DFT results

## ordered Ge₁.₅Si₁.₅N₄ (space group Pm), neutral vacant N site (Va_N) (site 3 of 8), simulation box of 28 atoms
DFT (PBE) results
remark: doubtful
total spin magnetic moment of the cell: 0.467 Bohr magnetons
largest atomic spin magnetic moment: 0.082 Bohr magnetons

## tin(IV) fluoride (space group I4/mmm), O-for-F substitution (O_F) (1-fold site), biaxial ε_∥ = +0.8% on (001), 25% O
DFT-LDA results
total spin magnetic moment of the cell: 1 Bohr magnetons

## MgCdSe2 (space group P3m1), Sb substituting for Cd, 1 in 9
DFT (PBE) results
remark: doubtful: the moment doesn't fit the electron count, so bands are partly filled on this k-mesh
total spin magnetic moment of the cell: 0.747 Bohr magnetons
largest atomic spin magnetic moment: 0.215 Bohr magnetons

## molybdenite (molybdenum disulfide) (space group P6₃/mmc), Re-for-Mo substitution (Re_Mo), 1 out of 8
DFT (PBEsol) results
remark: doubtful
total spin magnetic moment of the cell: 0.000 Bohr magnetons
largest atomic spin magnetic moment: 0.000 Bohr magnetons

## β-silicon nitride, In-for-Si substitution (In_Si), 8.33% In doping
DFT (PBEsol) results
remark: doubtful
total spin magnetic moment of the cell: 0.324 Bohr magnetons
largest atomic spin magnetic moment: 0.112 Bohr magnetons

## HfSi₂N₄ (space group Cc), C-for-N substitution (C_N) (site 1 of 4), 1 out of 16
DFT-LDA results
remark: doubtful
total spin magnetic moment of the cell: 1 Bohr magnetons

## M-type yttrium tantalate, Zr-for-Y substitution (Zr_Y), 1 out of 4
r2SCAN+rVV10 results
total spin magnetic moment of the cell: 1 Bohr magnetons

## K₂MgH₄ (space group I4/mmm), O-for-H substitution (O_H) (2-fold site), biaxial ε_∥ = +3.6% on (001), 2.78% O
MS2 results
remark: doubtful: the moment doesn't fit the electron count, so bands are partly filled on this k-mesh
total spin magnetic moment of the cell: 0.878 Bohr magnetons
largest atomic spin magnetic moment: 0.374 Bohr magnetons

## Y₃Sc₂InN₆ (space group Pm), neutral vacant Y site (Va_Y) (site 3 of 3), simulation box of 24 atoms
DFT (PBE) results
remark: doubtful: the moment doesn't fit the electron count, so bands are partly filled on this k-mesh
total spin magnetic moment of the cell: 1.811 Bohr magnetons
largest atomic spin magnetic moment: 0.411 Bohr magnetons

## ScGaAlInO₆ (space group R3), Zn-for-Al substitution (Zn_Al), 1 out of 4
DFT-LDA results
total spin magnetic moment of the cell: 1 Bohr magnetons
largest atomic spin magnetic moment: 0.118 Bohr magnetons

## Mg2Sn3O8 (space group P63mc), Au substituting for Mg (4-fold site), 1 in 4
DFT (r2SCAN) results
total spin magnetic moment of the cell: 0.999 Bohr magnetons
largest atomic spin magnetic moment: 0.479 Bohr magnetons

## ordered CoGe₀.₂₅Si₀.₇₅ (space group R3), neutral antisite Co on the Ge sublattice (Co_Ge), simulation box of 32 atoms
DFT (PBEsol) results
remark: doubtful: the moment doesn't fit the electron count, so bands are partly filled on this k-mesh
total spin magnetic moment of the cell: 4.453 Bohr magnetons
largest atomic spin magnetic moment: 1.737 Bohr magnetons

## wurtzite Si₀.₅Ge₀.₅ (space group P6₃mc), As-for-Ge substitution (As_Ge), 25% As doping
WC results
remark: doubtful
total spin magnetic moment of the cell: 0.022 Bohr magnetons
largest atomic spin magnetic moment: 0.004 Bohr magnetons

## ordered Ge₀.₅Si₂.₅N₄ (space group Pm), neutral vacant Si site (Va_Si) (site 1 of 5), simulation box of 28 atoms
DFT (PBEsol) results
remark: doubtful: the moment doesn't fit the electron count, so bands are partly filled on this k-mesh
total spin magnetic moment of the cell: 3.754 Bohr magnetons
largest atomic spin magnetic moment: 0.621 Bohr magnetons

## Ge₂BiSbTe₅ (space group Cm), neutral F at an interstitial site (Fᵢ), simulation box of 36 atoms
DFT (r2SCAN) results
total spin magnetic moment of the cell: 1 Bohr magnetons
largest atomic spin magnetic moment: 0.136 Bohr magnetons

## Ge5Si3 (space group P3m1), neutral Ge vacancy (site 5 of 5), 32-atom cell
DFT-LDA results
remark: doubtful: the smearing may have much effect on the result
total spin magnetic moment of the cell: 0.003 Bohr magnetons
largest atomic spin magnetic moment: 0.001 Bohr magnetons

## Na₄PBr (space group R3̄m), S-for-Br substitution (S_Br), 1 out of 4
DFT (PBEsol) results
remark: doubtful: the moment doesn't fit the electron count, so bands are partly filled on this k-mesh
total spin magnetic moment of the cell: 0.776 Bohr magnetons
largest atomic spin magnetic moment: 0.072 Bohr magnetons

## SbAsO₄, N-for-O substitution (N_O) (site 3 of 3) in a sheet, 1 out of 16
DFT (PBEsol) results
total spin magnetic moment of the cell: 1 Bohr magnetons
largest atomic spin magnetic moment: 0.546 Bohr magnetons

## KAgO₂ (space group Cmcm), Sr-for-K substitution (Sr_K), 25% Sr doping
DFT (PBEsol) results
remark: doubtful: the moment doesn't fit the electron count, so bands are partly filled on this k-mesh
total spin magnetic moment of the cell: 0.536 Bohr magnetons
largest atomic spin magnetic moment: 0.103 Bohr magnetons

## O3-potassium chromium disulfide, Sr-for-K substitution (Sr_K), 25% Sr doping
DFT (r2SCAN) results
total spin magnetic moment of the cell: 13 Bohr magnetons
largest atomic spin magnetic moment: 3.615 Bohr magnetons

## NiAs-type magnesium sulfide, Ag-for-Mg substitution (Ag_Mg), 1 out of 18
mBJ results
remark: doubtful
total spin magnetic moment of the cell: 1 Bohr magnetons
largest atomic spin magnetic moment: 0.240 Bohr magnetons

## Li₂PbGeS₄ (space group I4̄2m), Sb-for-Ge substitution (Sb_Ge), 1 out of 4
mBJ results
total spin magnetic moment of the cell: 1 Bohr magnetons
largest atomic spin magnetic moment: 0.153 Bohr magnetons

## Al2AsP (space group P3m1), neutral Al vacancy (next to 3 As and 1 P), 36-atom cell
PBE+D3(BJ) results
remark: doubtful
total spin magnetic moment of the cell: 0.251 Bohr magnetons
largest atomic spin magnetic moment: 0.156 Bohr magnetons

## matlockite-type PbFBr, Te-for-Br substitution (Te_Br), 1 out of 8
DFT (PBEsol) results
total spin magnetic moment of the cell: 1 Bohr magnetons
largest atomic spin magnetic moment: 0.448 Bohr magnetons

## TiSiC₂ (space group P1), neutral vacant Si site (Va_Si) (site 2 of 4), simulation box of 48 atoms
revPBE results
remark: doubtful: the moment doesn't fit the electron count, so bands are partly filled on this k-mesh
total spin magnetic moment of the cell: 1.412 Bohr magnetons
largest atomic spin magnetic moment: 0.225 Bohr magnetons

## α-zinc chloride, Ag-for-Zn substitution (Ag_Zn), 1 out of 10
r2SCAN+rVV10 results
total spin magnetic moment of the cell: 1 Bohr magnetons
largest atomic spin magnetic moment: 0.371 Bohr magnetons

## ScSbSeTe2 (space group Cm), Ge substituting for Sc (9-fold site), 1 in 6
B3LYP results
remark: doubtful
total spin magnetic moment of the cell: 1 Bohr magnetons

## nitratine (sodium nitrate), Si-for-N substitution (Si_N), 12.5% Si doping
DFT-LDA results
total spin magnetic moment of the cell: 0.965 Bohr magnetons
largest atomic spin magnetic moment: 0.242 Bohr magnetons

## Al₃PAs₂ (space group P3m1), neutral vacant As site (Va_As) (site 2 of 2), simulation box of 54 atoms
DFT (r2SCAN) results
remark: doubtful: the moment doesn't fit the electron count, so bands are partly filled on this k-mesh
total spin magnetic moment of the cell: 0.750 Bohr magnetons
largest atomic spin magnetic moment: 0.071 Bohr magnetons

## β-GaSe (space group P63/mmc), neutral Ga-on-Se antisite, 32-atom cell
PBEsol+D3(BJ) results
remark: doubtful: the moment doesn't fit the electron count, so bands are partly filled on this k-mesh
total spin magnetic moment of the cell: 0.777 Bohr magnetons
largest atomic spin magnetic moment: 0.146 Bohr magnetons

## theta-Al2O3 (space group C2/m), neutral F interstitial, 30-atom cell
r2SCAN+D3(BJ)-ATM results
total spin magnetic moment of the cell: 1 Bohr magnetons
largest atomic spin magnetic moment: 0.267 Bohr magnetons

## CdZn₂O₃ (space group P6₃mc), P-for-O substitution (P_O) (next to 3 Cd and 1 Zn), 1 out of 18
DFT (PBE) results
total spin magnetic moment of the cell: 1.001 Bohr magnetons
largest atomic spin magnetic moment: 0.280 Bohr magnetons